Simulation summary

A phosphorus-for-selenium substitution (P_Se) in WSSe (space group P-3m1) (x_P = 25%) was studied in PBE+D3(BJ), where its length of lattice vector a equals 3.206 angstrom, its c lattice constant equals 12.20 angstrom, its ⟨d⟩ from the doped site to its 3 NNs equals 2.431 angstrom and its volume change per atom equals -2.568 %.
Within MACE-MPA-0+D3(BJ) (machine-learned potential), Hg8SSeTe6 (space group Pmm2) is found to have a polycrystalline shear modulus in the Voigt-Reuss-Hill approximation of 11.79 GPa, a Hill Young's modulus EH of 32.03 GPa, an ω_max(Γ) of the simulation cell of 220.1 cm^-1, a ν_VRH of 0.358, a polycrystalline longitudinal sound velocity of 2.629 km/s and a polycrystalline shear wave velocity of 1.236 km/s.
A sheet of WMoTe4 (space group Pmma) (2 layers) was studied in rev-vdW-DF2 (remark: doubtful), where its mh* (harmonic average over directions) equals 0.551 mₑ.
SnGe2Si11C2 (space group Cm) was studied in MACE-MPA-0 (machine-learned potential), where its formation energy equals 0.24 eV atom⁻¹.
A slab cut parallel to the (10-11) plane of ThCu2 (thickness ≈ 10 Å, Zn substituted for the outermost Cu) was studied in r2SCAN+SOC, where its workfunction equals 3.34 eV.
Within GGA-PBE, an atomically thin sheet of As2Sb2Br5ClI6 is found to have a computed E_gap of 2.59 eV.
Within WC, MgCd2SeTe2 (11-20) (space group P3m1) (film 6.8 angstroms in thickness) is found to have an electron affinity (EA) of 3.63 eV.
The (11-20) surface of ScInN2 (space group P3m1) (3.5 Å film) was studied in GGA-PBEsol, where its surface energy γ equals 1.42 J/m².